At the HSE06 level, In2CrVO6 (R3, no. 146) shows a calculated band gap of 2.54 eV.

According to r²SCAN+rVV10, CsNaPH (P3m1, no. 156) has an electron density of states mass of 0.37 m_e, an effective density of conduction states at 300 K of 5.7e+18 per cm³, a distance to the next conduction band of 1.10 eV, a hole mass of 2.2 m_e, a hole density of states mass of 4.6 m_e and an effective density of valence states at 300 K of 2.5e+20 per cm³.

According to r2SCAN, GdPdAuSi2 (I-4m2) has a resistivity times mean free path along worst axis of 19.6 ×10⁻¹⁶ Ω m².

At the r2SCAN level, 121Sb Mössbauer spectroscopy of AgSbS2 (P2/c, no. 13) shows an isomer shift against InSb (Sb) of -5.13 mm/s, a quadrupole coupling (Sb) of 9.81 mm/s, a field gradient Vzz (Sb) of -22.4 ×10²¹ V/m² and a field gradient's asymmetry (Sb) of 0.63.